Computed values

Crystal; Symmetry; Method; Remark; Result
cubic Fr2 I6 K1 La1; Fm3̄m, cubic; HSE06 hybrid DFT; -; "calculated Eg^dir 4.40 eV; calculated band-gap energy (incl. SOC) 4.16 eV; calculated smallest direct gap including spin–orbit coupling (SOC) 4.16 eV"
triclinic Cr2 Mn1 O24 P6 Ti3; P1, triclinic; HSE06 hybrid DFT; -; calculated Eg^dir 1.84 eV
Rb5O2Cl; I4/mcm; HSE06 hybrid DFT; -; "calculated Eg^dir 2.39 eV; calculated band-gap energy (incl. SOC) 2.39 eV"
orthorhombic Ce1 Cs1 Mn1 Se3; Cmcm, orthorhombic; r2SCAN+rVV10; -; calculated Eg^dir 0.85 eV
monoclinic Li4 O6 Sb1 Sc1; C2, monoclinic; HSE06 hybrid DFT; -; "calculated Eg^dir 5.73 eV; calculated band-gap energy (incl. SOC) 5.56 eV; calculated smallest direct gap including spin–orbit coupling (SOC) 5.73 eV"
monoclinic Rb2 S2 Se1 Si1; C2/m, monoclinic; HSE06 hybrid DFT; -; "calculated Eg^dir 3.70 eV; calculated band-gap energy (incl. SOC) 3.49 eV"
orthorhombic Ni1 O3 Te1; Pnma, orthorhombic; HSE06 hybrid DFT; -; "calculated Eg^dir 3.82 eV; calculated band-gap energy (incl. SOC) 3.78 eV"
monoclinic Cs₄CmO₄; C2/m, monoclinic; HSE06 hybrid DFT; -; "calculated Eg^dir 1.97 eV; calculated band-gap energy (incl. SOC) 1.85 eV"
hexagonal K3 P1; P6₃/mmc, hexagonal; HSE06 hybrid DFT; -; "calculated Eg^dir 0.95 eV; calculated band-gap energy (incl. SOC) 0.88 eV"
monoclinic F8 Sn2 W1; C2/m, monoclinic; HSE06 hybrid DFT; -; calculated Eg^dir 2.01 eV
orthorhombic Cs4 F2 H3 K1; Immm, orthorhombic; HSE06 hybrid DFT; -; "calculated Eg^dir 3.90 eV; calculated band-gap energy (incl. SOC) 3.83 eV"
monoclinic F2 N2 Sn1; Cm, monoclinic; HSE06 hybrid DFT; -; "calculated Eg^dir 4.78 eV; calculated band-gap energy (incl. SOC) 4.06 eV; calculated smallest direct gap including spin–orbit coupling (SOC) 4.76 eV"
monoclinic Ga1 Na2 O4 Rh1; P2/m, monoclinic; HSE06 hybrid DFT; -; "calculated Eg^dir 3.38 eV; calculated band-gap energy (incl. SOC) 3.38 eV"
monoclinic Ag6 Ba1 Te4; Cm, monoclinic; HSE06 hybrid DFT; -; "calculated Eg^dir 0.65 eV; calculated band-gap energy (incl. SOC) 0.53 eV; calculated smallest direct gap including spin–orbit coupling (SOC) 0.53 eV"
monoclinic Ce2 K2 Se6 Sn1; C2/m, monoclinic; HSE06 hybrid DFT; -; "calculated Eg^dir 1.13 eV; calculated band-gap energy (incl. SOC) 0.98 eV; calculated smallest direct gap including spin–orbit coupling (SOC) 0.98 eV"
monoclinic Na1 O8 Se2 Tl1; C2/m, monoclinic; HSE06 hybrid DFT; -; "calculated Eg^dir 3.43 eV; calculated band-gap energy (incl. SOC) 3.30 eV; calculated smallest direct gap including spin–orbit coupling (SOC) 3.44 eV"
monoclinic Ca2 O6 V1 Y1; P2₁/c, monoclinic; HSE06 hybrid DFT; -; "calculated Eg^dir 3.23 eV; calculated band-gap energy (incl. SOC) 3.21 eV"
tetragonal Hf1 P2 S6; P4₂/m, tetragonal; HSE06 hybrid DFT; -; "calculated Eg^dir 3.07 eV; calculated band-gap energy (incl. SOC) 2.70 eV; calculated smallest direct gap including spin–orbit coupling (SOC) 3.06 eV"
CsKGeSe2S; C2/m; HSE06 hybrid DFT; -; "calculated Eg^dir 2.90 eV; calculated band-gap energy (incl. SOC) 2.76 eV"
tetragonal O4 Sr1 Te1; I4₁/a, tetragonal; HSE06 hybrid DFT; -; "calculated Eg^dir 4.34 eV; calculated band-gap energy (incl. SOC) 4.34 eV; calculated smallest direct gap including spin–orbit coupling (SOC) 4.34 eV"
rhombohedral Ag2 Ce1 O6 Te1; R3̄, rhombohedral; HSE06 hybrid DFT; -; "calculated Eg^dir 2.78 eV; calculated band-gap energy (incl. SOC) 2.57 eV; calculated smallest direct gap including spin–orbit coupling (SOC) 2.67 eV"
CsBa2PuO5; Immm; HSE06 hybrid DFT; -; calculated Eg^dir 2.84 eV
tetragonal Br2 Cs2 I4 Te1; I4/mmm, tetragonal; HSE06 hybrid DFT; -; "calculated Eg^dir 2.29 eV; calculated band-gap energy (incl. SOC) 1.72 eV; calculated smallest direct gap including spin–orbit coupling (SOC) 2.02 eV"
monoclinic S6 Ti1 Tl2 Y2; C2/m, monoclinic; HSE06 hybrid DFT; -; "calculated Eg^dir 1.67 eV; calculated band-gap energy (incl. SOC) 1.44 eV; calculated smallest direct gap including spin–orbit coupling (SOC) 1.64 eV"
LaAg(SeO4)2; P-1; HSE06 hybrid DFT; -; "calculated Eg^dir 4.54 eV; calculated band-gap energy (incl. SOC) 4.20 eV"
Ba2SnTe4; P21/c; HSE06 hybrid DFT; -; "calculated Eg^dir 1.38 eV; calculated band-gap energy (incl. SOC) 1.24 eV; calculated smallest direct gap including spin–orbit coupling (SOC) 1.24 eV"
orthorhombic Mo2 Nd1 O8 Rb1; Pbcn, orthorhombic; HSE06 hybrid DFT; 4f levels left out; calculated Eg^dir 5.13 eV
orthorhombic At1 Cl3 Nb1; Immm, orthorhombic; HSE06 hybrid DFT; -; "calculated Eg^dir 1.98 eV; calculated band-gap energy (incl. SOC) 1.89 eV; calculated smallest direct gap including spin–orbit coupling (SOC) 1.92 eV"
tetragonal Br3 Cl2 Li2 Na3; I4/mmm, tetragonal; HSE06 hybrid DFT; -; "calculated Eg^dir 5.53 eV; calculated band-gap energy (incl. SOC) 5.36 eV; calculated smallest direct gap including spin–orbit coupling (SOC) 5.36 eV"
orthorhombic B2 O4 Yb1; Pbcn, orthorhombic; HSE06 hybrid DFT; -; "calculated Eg^dir 2.12 eV; calculated band-gap energy (incl. SOC) 1.50 eV; calculated smallest direct gap including spin–orbit coupling (SOC) 1.50 eV"
monoclinic Gd1 O24 Y15; C2, monoclinic; HSE06 hybrid DFT; -; calculated Eg^dir 5.62 eV
RbLuPo2; R-3m; HSE06 hybrid DFT; -; "calculated Eg^dir 2.04 eV; calculated band-gap energy (incl. SOC) 0.86 eV; calculated smallest direct gap including spin–orbit coupling (SOC) 1.13 eV"